Simulation summary

| Crystal | Space group | Case | Theory | Result |
|---|---|---|---|---|
| trigonal K5RbP2 | P3m1 | (11-20) facet, 11.3 Å slab | r2SCAN+D3(BJ)-ATM | valence band maximum below the vacuum level 2.25 eV |
| MgGa2 | P63/mmc | (0001) surface, 10.2 Å film | r2SCAN+SOC | work function φ 4.57 eV |
| monoclinic Bi4ScMg2Ba2 | C2/m | (001) facet, 14.4 Å slab | r2SCAN meta-GGA | avg. NN distance rNN 3.034 Å; slab thickness between the outermost nuclei 12.50 Å; shortest interatomic distance 2.823 Å |
| monoclinic Ni5V | C2/m | (110) facet, 6.3 Å slab | DFT (PBEsol) | mean density of states in a window of roughly ±0.2 eV centred on EF 1.147 states/eV per atom |